Calculated properties

1. InGa2CrS6 in C2/c: DFT (r2SCAN) C11 119 GPa, C12 50.8 GPa, C13 50.2 GPa, C22 129 GPa, C23 55.5 GPa, C33 134 GPa
2. Sc3NiRh2Ga3 in P-62m: DFT (r2SCAN) interband contribution to ε2 at 0.5 eV 85, interband contribution to ε2 at 0.75 eV 58, interband contribution to ε2 at 1 eV 38, interband contribution to ε2 at 1.25 eV 25, interband contribution to ε2 at 1.5 eV 24, interband contribution to ε2 at 2 eV 15
3. BaPtBi2 in Cmmm: r2SCAN+rVV10 interband contribution to ε2 at 0.5 eV 24, interband contribution to ε2 at 0.75 eV 17, interband contribution to ε2 at 1 eV 29, interband contribution to ε2 at 1.25 eV 29, interband contribution to ε2 at 1.5 eV 19, interband contribution to ε2 at 2 eV 18
4. La2RuN3 in Immm: DFT (r2SCAN) V/N 15.5 Å3/atom
5. Sc(SO4)(OH) in C2/c: DFT (r2SCAN) calculated direct band gap 5.30 eV
6. CaZrZn2 in P4/mmm: DFT (r2SCAN) mean imaginary dielectric constant ε₂ due to interband transitions at wavelengths of 800 to 2500 nm 23
7. Tl2HfBr4Cl2 in C2/m: r2SCAN+rVV10 size of the Cl NMR quadrupolar coupling CQ 7.80 MHz, highest pure quadrupole resonance frequency of chlorine 3.90 MHz
8. ZrGeTeSe3 in Cmc21: r2SCAN+rVV10 average Bader charge of Zr 1.84 e, average Bader charge of Ge 0.58 e, average Bader charge of Te -0.16 e, average Bader charge of Se -0.75 e